First-principles data

- Mn4CuZnN2 [Amm2]: r2SCAN net spin moment 0.00 μ_B/atom
- lanthanum copper germanide (La3CuGe3) [Imm2]: r2SCAN net spin moment 0.00 μ_B/atom
- thallium palladium chloride (TlPdCl6) [C2/m]: r2SCAN+rVV10 net spin moment 0.00 μ_B/atom
- cesium protactinium plutonium selenide (Cs2PaPu2Se6) [C2/m]: r2SCAN+rVV10 net spin moment 0.00 μ_B/atom